Calculated properties

Calculations on AlTa₂C MAX phase (r2SCAN structure) with HSE06 + Boltzmann transport with a constant mean free path (remark: the same calculation in r2SCAN missed its lab check; so anisotropic that a polycrystal's value can lie far from the mean) yield an ordinary weak-field Hall coefficient at 295 K (negative if electron-like) (field along a) of -4.31 ×10⁻¹⁰ m³/C, an ordinary weak-field Hall coefficient at 295 K (negative if electron-like) (field along c) of -1.36 ×10⁻¹⁰ m³/C and an ordinary weak-field Hall coefficient at 295 K (negative if electron-like) (averaged over directions) of -3.33 ×10⁻¹⁰ m³/C. Calculations on the (Oᵢ–V_Si) defect complex in Si (charge -1, spin 1/2, about C2v symmetry, nucleus: O with 2 Si at 1.68 Å, part of the defect, 3.05 Å from the atom with the most spin) with r²SCAN on HSE06 geometries (remark: in a test radical the isotropic part was over 25% off the all-electron value) yield an isotropic ¹⁷O hyperfine coupling a of 4.29 MHz and an axial ¹⁷O hyperfine coupling b (A∥ = a + 2b) of -1.07 MHz. Calculations on adsorbed CHCHCHCCH on Al-terminated RuAl(100) with optB88-vdW//rev-vdW-DF2 (remark: the same calculation in rev-vdW-DF2 missed its lab check) yield a formation energy (against CH4(g) and H2(g)) of 5.96 eV. Calculations on a single N-for-O substitution in an amorphous oxide with cation composition In:Ga:Zn = 2:2:1 (at an O site originally bonded to Ga at 1.83 Å, Zn at 1.99 Å, In at 2.18 Å) with r²SCAN (remark: a learned potential made the glass; not checked against measurements, and a related check on crystals missed; the RPA puts such levels lower in energy; one site in one model) yield a transition level below conduction band (+1/-1) of 0.62 eV. Calculations on tetragonal (P42/nmc) ZrO₂ doped with 6.25 at.% Ge (cation basis) (clamped to the polar phase's (111) plane at -3% biaxial strain, in its own lowest orientation, one quasi-random Zr30Ge2O64 cell) with r²SCAN+rVV10 (remark: the tetragonal cell is distorted, and is tetragonal only on average) yield an effective coordination number of Ge of 4.0, a mean bond length of Ge of 1.783 Å, an effective coordination number of Zr of 6.5, a mean bond length of Zr of 2.134 Å, an effective coordination number of O of 3.0 and a mean bond length of O of 2.097 Å. With DFT-LDA, we obtain for monoclinic (P21/c) ZrO2 with Sn on 3.12% of the cation sites (stress-free, one quasi-random Zr31SnO64 cell) (remark: not checked against measurements) an energy relative to the polar Pca21 phase of -36.9 meV per formula unit. Calculations on a Hᵢ center in ZnO (zinc oxide) (charge +1, C3v symmetry, local vibrational mode: the highest of 3, mainly a stretch of O-H) with RPBE at r²SCAN's lattice yield a harmonic wavenumber of 3627 cm-1. Calculations on an O atom (of a hydroxyl; neighbours In at 2.16 Å (which has 6 O), In at 2.17 Å (6 O), Zn at 2.25 Å (5 O); H at 0.981 Å; 0.98 Å from the defect) at interstitial H (charge -1; as a hydroxyl; nearest metals Zn at 2.2 Å, In at 2.5 Å, In at 2.7 Å, Ga at 3.3 Å and Ga at 3.3 Å) in amorphous 3:1:2 indium-gallium-zinc oxide with HSE06 on r²SCAN geometries (remark: such values missed their lab check; a learned potential made the glass; the structure isn't a minimum in HSE06; it may ionize in a larger cell; metals trap two of the electrons, and in HSE06 such forms are almost never as stable as charge +1; includes a lasting rearrangement of the glass) yield a quadrupole coupling C_Q of ¹⁷O of -5.41 MHz and a field-gradient asymmetry η of 0.70. With ωB97M-V//ωB97X-D3(BJ), we obtain for the gas-phase dissociation MoCp2Me2⁻ → MoCp2Me + CH3⁻ (remark: not checked against measurements) a dissociation energy at 0 K of 1.91 eV. With PBEsol on r²SCAN geometries, we obtain for interstitial helium atom at an I₂-type stacking fault on (0001) in CdS (cadmium sulfide) (No. 186) (charge 0) (remark: not checked against measurements) a segregation energy (on the lowest site in the fault, negative if bound) of 0.141 eV and a segregation energy (on the lowest site near the fault, negative if bound) of -0.001 eV. Calculations on the gas-phase reaction Zr(NH2)2(NMe2)2 → Zr(NH2)2(NMe2) + NMe2 with a collision-limit estimate on ωB97M(2)//PBE0-D3(BJ) (remark: not checked against measurements) yield a log10 of an upper bound on the high-pressure rate constant in s⁻¹ (200 °C) of -21.2, a log10 of an upper bound on the high-pressure rate constant in s⁻¹ (300 °C) of -14.2 and a log10 of an upper bound on the high-pressure rate constant in s⁻¹ (400 °C) of -9.2. With r²SCAN on HSE06 geometries, we obtain for N on O's site next to N on O's site in alpha-Al2O3 (R-3c) (charge -1, spin 1/2, about C1 symmetry, nucleus: N with 4 Al at 1.87 to 1.99 Å, part of the defect and with the most spin) a quadrupole coupling eQVzz/h of ¹⁴N of 4.35 MHz and a net spin on the atom (in its Voronoi cell) of 0.604 electrons.